compound  symmetry  system  functional  result
β-platinum(IV) oxide  -  +2.4% biaxial strain in the (001) plane  DFT (PBEsol)  strain energy 13.64 meV atom⁻¹; mean in-plane stress (negative in compression) 8.319 GPa
ZrSi$_{2}$O$_{6}$  C222  -1.2% biaxial strain in the (001) plane  rigid-ion Morse (force field)  volume per atom 17.6 Å3/atom
ordered Ge$_{0.25}$Si$_{0.75}$  Fmm2  -  vdW-DF-cx  volume per atom 21.9 Å3/atom
YSc5In2N8  R3m  -  r2SCAN meta-GGA  m$_{e}$* 0.49 m0